DFT results

spinel zinc chromite, (311)-oriented surface, half a plane of Cr termination above 3 O, from the bulk band edges by hybrid DFT (HSE06) → E_vac − E_CBM 2.18 eV